Simulation summary

Formula; Symmetry; System; Functional; Remark; Result
cubic Li2PdIn; F-43m, #216; -; r2SCAN + SOC + Boltzmann transport; the same calculation in r2SCAN missed its lab check; "λ_mfp at 295 K, from ρλ/ρ_e-ph 10.8 nm; current-weighted average mean free path of electrons at 295 K 11.4 nm"
ε-Cu3Sn; Pmmn, #59; in the setting with a < b; r2SCAN + SOC + Boltzmann transport; the same calculation in r2SCAN missed its lab check; "a-axis electron mean free path at 295 K, ρλ/ρ_ph 17.4 nm; b-axis electron mean free path at 295 K, ρλ/ρ_ph 15.0 nm; electron mean free path in the c direction at 295 K, as the ρλ product over the electron-phonon resistivity 14.6 nm; a-axis electron mean free path at 295 K (current-weighted average) 18.3 nm; current-weighted electron mean free path along the b axis at 295 K 15.7 nm; current-weighted electron MFP along c at 295 K 15.5 nm"
Au; Fm-3m; -; PBEsol + Boltzmann transport; -; "λ_mfp at 295 K, from ρλ/ρ_e-ph 35.6 nm; current-weighted average mean free path of electrons at 295 K 36.8 nm"
CuBe; Pm-3m; -; RPBE + Boltzmann transport; the same calculation in r2SCAN missed its lab check; "λ_mfp at 295 K, from ρλ/ρ_e-ph 14.9 nm; current-weighted average mean free path of electrons at 295 K 15.4 nm"